Simulation summary

B2GP-PLYP-D3(BJ)//ωB97X-D3(BJ) predicts that the EI fragmentation Ru(CO)<sub>4</sub>(N<sub>2</sub>) + e⁻ → [CO]⁺ + Ru(CO)<sub>3</sub>(N<sub>2</sub>) + 2e⁻ (gas phase) (remark: not checked against measurements) has a thermochemical threshold at 0 K of 15.24 eV.
B2GP-PLYP-D3(BJ)//ωB97X-D3(BJ) gives the gas-phase dissociative electron attachment e⁻ + Rh(allyl)(CO)3 → Rh(CO)3⁻ + allyl (remark: not checked against measurements) a thermochemical threshold at 0 K of -0.05 eV.
PBE0-D3(BJ)//ωB97X-D3(BJ) predicts that the gas-phase dissociative ionization e⁻ + SiHMe2Cl → SiHMe2⁺ + Cl + 2 e⁻ (remark: not checked against measurements) has a thermochemical threshold at 0 K of 11.61 eV.
B2GP-PLYP-D3(BJ)//ωB97X-D3(BJ) gives dissociative electron ionisation of an isolated Fe(CO)<sub>4</sub>(NH<sub>3</sub>) molecule into Fe(CO)<sub>4</sub>⁺, neutral NH<sub>3</sub> and 2 outgoing electrons (remark: not checked against measurements; the double hybrid and the other functionals disagree; a ground state's spin is unsure) a thermochemical threshold at 0 K of 9.84 eV.
CCSD(T)//ωB97X-D3(BJ) gives the formation of the SnH<sub>2</sub>Cl⁺/Cl⁻ ion pair in electron collisions with free SnH<sub>2</sub>Cl<sub>2</sub> molecules (remark: not checked against measurements) a thermochemical threshold at 0 K of 8.22 eV.
CCSD(T)//ωB97X-D3(BJ) gives the reaction NbOBr<sub>2</sub>(g) + e⁻ → NbBr<sub>2</sub>⁻(g) + O(g) (remark: not checked against measurements; a large triples correction; a ground state's spin is unsure) a thermochemical threshold at 0 K of 5.86 eV.
ωB97M-V//ωB97X-D3(BJ) predicts that the gas-phase ion-pair formation e⁻ + AlF3(NHMe2) → AlF2(NHMe2)⁺ + F⁻ + e⁻ (remark: not checked against measurements) has a thermochemical threshold at 0 K of 9.78 eV.
CCSD(T)//ωB97X-D3(BJ) gives the dipolar dissociation (DD) channel e⁻ + Lu(OH)<sub>2</sub> → [OH]⁻ + [Lu(OH)]⁺ + e⁻ (gas phase) (remark: not checked against measurements) a thermochemical threshold at 0 K of 9.31 eV.
B2GP-PLYP-D3(BJ)//ωB97X-D3(BJ) predicts that the gas-phase dissociative ionization e⁻ + ScCl3(SMe2) → ScCl3⁺ + Me2S + 2 e⁻ (remark: not checked against measurements) has a thermochemical threshold at 0 K of 12.42 eV.
r2SCAN-D4//ωB97X-D3(BJ) predicts that the EI fragmentation WO(OH) + e⁻ → [OH]⁺ + WO + 2e⁻ (gas phase) (remark: not checked against measurements; a ground state's spin is unsure) has a thermochemical threshold at 0 K of 18.24 eV.
ωB97M-V//ωB97X-D3(BJ) gives the reaction BeI<sub>2</sub>(g) + e⁻ → BeI⁻(g) + I(g) (remark: not checked against measurements) a thermochemical threshold at 0 K of 2.53 eV.
B2GP-PLYP-D3(BJ)//ωB97X-D3(BJ) predicts that the gas-phase ion-pair formation e⁻ + GaCl2(SMe) → GaCl(SMe)⁺ + Cl⁻ + e⁻ (remark: not checked against measurements) has a thermochemical threshold at 0 K of 8.03 eV.